Simulation summary

Crystal & Symmetry & Method & Theoretical onset above band gap [eV] & Onset of direct absorption at 10 per μm [eV] & Direct absorption at 589 nm [per μm] & Efficiency of an ideal solar cell 0.5 μm thick by direct absorption [%] \\
\hline
Cs2AtBr7 & I4/mmm & r2SCAN+rVV10 shifted to the HSE06 gap & 0.00 & 2.25 & 0.00 & 17.5 \\
C17H10F4N2 & P-1, #2 & r2SCAN+rVV10 shifted to the HSE06 gap & 0.03 & 3.22 & 0.00 & 5.6 \\
RbSnS4 & P2_1/c, #14 & r2SCAN+rVV10 shifted to the HSE06 gap & 0.22 & 3.40 & 0.00 & 10.6 \\
Rb2HgAcF8 & P-1, #2 & r2SCAN shifted to the HSE06 gap & 0.28 & 3.36 & 0.00 & 10.8 \\
Cs2KPu3O12 & R-3m, #166 & r2SCAN shifted to the HSE06 gap & 0.44 & 2.99 & 0.00 & 6.1 \\
BaAu2SnS4 & C222_1, #20 & r2SCAN+rVV10 shifted to the HSE06 gap & 0.39 & 2.75 & 2.2 & 18.3 \\
LiMnSc4S8 & Cm, #8 & r2SCAN shifted to the HSE06 gap & 0.26 & 1.34 & 7.4 & 23.5 \\
Rb2CuCl4 & Cmce, #64 & r2SCAN+rVV10 shifted to the HSE06 gap & 0.59 & 3.08 & 0.00 & 3.1 \\
Rb2AuF5 & P4/mmm & r2SCAN shifted to the HSE06 gap & 3.05 & 6.43 & 0.00 & 0.3 \\
CsLa2AgS4 & Cmcm, #63 & r2SCAN+rVV10 shifted to the HSE06 gap & 1.03 & 3.63 & 0.00 & 6.3 \\
Ta4Ni5Sn5 & I-4, #82 & r2SCAN shifted to the HSE06 gap & 0.41 & 1.24 & 70 & 14.8 \\
NaTlS3 & Cm, #8 & r2SCAN+rVV10 shifted to the HSE06 gap & 0.20 & 2.31 & 0.00 & 17.7 \\
RbFeTe2 & C2/c, #15 & r2SCAN+rVV10 shifted to the HSE06 gap & 0.17 & 1.81 & 36 & 26.9 \\
Sn3TeS8 & R-3m, #166 & r2SCAN+rVV10 shifted to the HSE06 gap & 0.92 & 1.91 & 16 & 10.4 \\
KAcTe2 & P6_3/mmc, #194 & r2SCAN+rVV10 shifted to the HSE06 gap & 0.40 & 3.04 & 0.00 & 5.5 \\
BaMnS3 & Pnma & r2SCAN shifted to the HSE06 gap & 0.21 & 1.76 & 18 & 26.5 \\
SrUVO6 & P312, #149 & r2SCAN+U shifted to the HSE06 gap & 0.15 & 3.38 & 0.00 & 6.5 \\
PbCrNbO6 & P-31c, #163 & r2SCAN+U shifted to the HSE06 gap & 0.14 & 2.42 & 0.40 & 18.5 \\
Mn7SiO12 & I4_1/acd, #142 & r2SCAN+U shifted to the HSE06 gap & 0.05 & 1.74 & 4.5 & 28.9 \\
Sc2PaMoO8 & Cmmm, #65 & r2SCAN shifted to the HSE06 gap & 0.25 & 3.76 & 0.00 & 11.1 \\
AgInSiSe4 & I-4, #82 & r2SCAN+rVV10 shifted to the HSE06 gap & 0.14 & 3.14 & 0.00 & 11.3 \\
K2MnGeSe4 & I-42m, #121 & r2SCAN+rVV10 shifted to the HSE06 gap & 0.26 & 3.16 & 0.00 & 6.1 \\
AlGeS & R-3m, #166 & r2SCAN+rVV10 shifted to the HSE06 gap & 1.30 & 3.02 & 0.39 & 9.3 \\
Li2SrCeCl8 & P2/m & r2SCAN+rVV10 shifted to the HSE06 gap & 0.13 & 3.18 & 0.00 & 7.2 \\